DFT results

Ni₂Fe₃Sb(PO₄)₆ in R3, No. 146
functional: HSE06
calculated energy band gap: 4.13 eV

C₄H₄BrN₂O₃Rb in P2₁/c, No. 14
functional: HSE06
calculated energy band gap: 4.41 eV

Rb₅As₂Br₂ in Cmce, No. 64
functional: HSE06
calculated energy band gap: 0.64 eV

C₁₇H₁₄Cl₂N₂O₂ in P1̄, No. 2
functional: HSE06
calculated energy band gap: 2.02 eV

CsNpGe₂Br₈ in R3̄, No. 148
functional: HSE06
calculated energy band gap: 3.03 eV

α-copper(II) nitrate
functional: HSE06
calculated energy band gap: 3.96 eV

ordered Mg₀.₇₅Zn₀.₂₅O in Pmmm, No. 47
functional: HSE06
calculated energy band gap: 4.88 eV

PtInTe in Pca21
functional: HSE06
calculated energy band gap: 0.00 eV

Ba₈Sb₅I in I4̄, No. 82
functional: HSE06
calculated energy band gap: 1.50 eV

YVSe₂S₂ in P1̄, No. 2
functional: HSE06
calculated energy band gap: 1.71 eV

Y₂MgF₈ in C2/m, No. 12
functional: HSE06
calculated energy band gap: 9.57 eV

Sc₃Ni₂Ag in P4/mmm, No. 123
functional: r2SCAN
calculated energy band gap: 0.00 eV